Simulation summary

Task: estimate the PET-MAD-S 1.6+D3(BJ) (machine-learned potential) result for a sulfur atom occupying a tellurium lattice site (site 2 of 3) in Cd3SeTe2 [P-4m2] (1 in 8).
Answer: ΔE_sub -0.53 eV

Q: What does r2SCAN+SOC give for a germanium atom occupying a bismuth lattice site in Sr5Bi3 [P63/mcm] (1 in 12) (remark: doubtful: it includes the strain energy of another functional's geometry)?
A: The ΔE_sub is 1.08 eV.

Q: What does hybrid DFT (HSE06) give for a gallium atom occupying a germanium lattice site in CrCoGe [P63/mmc] (1 in 12) (remark: doubtful: it includes the strain energy of another functional's geometry)?
A: The ΔE_sub is 0.47 eV.

Q: What does DFT-LDA give for an iron atom occupying a silicon lattice site (site 2 of 2) in 4H-silicon carbide (1 in 16)?
A: The ΔE_sub is 3.52 eV.

Task: estimate the r2SCAN+D4 result for P substituting for S in LiLuS2 [R-3m] (1 in 14).
Answer: ΔE_sub 3.53 eV

Q: What does hybrid DFT (HSE06) give for a boron atom occupying a gallium lattice site in wurtzite gallium phosphide (1 in 18) (remark: doubtful: it includes the strain energy of another functional's geometry)?
A: The ΔE_sub is 1.31 eV.

Q: What does r2SCAN+SOC give for Zr substituting for Sc (site 3 of 3) in Sc5Pt4Sn [P4/mmm] (1 in 20) (remark: doubtful: it includes the strain energy of another functional's geometry)?
A: The ΔE_sub is 0.59 eV.

Q: What does rSCAN give for an aluminum atom occupying a boron lattice site in CsB3H3 [Fm-3m] (1 in 24) (remark: doubtful: it includes the strain energy of another functional's geometry)?
A: The ΔE_sub is 1.95 eV.